Computed values

Within r²SCAN, ReTc$_2$C (P$\bar{6}$m2) is found to have a bulk elastic modulus of 372 GPa. Within r²SCAN, CoNi$_2$B$_3$ (Cmcm) is found to have a bulk elastic modulus of 286 GPa.